Computed values

Ti5Mn4Pd (P4/mmm); r2SCAN; calculated band gap: 0.0 eV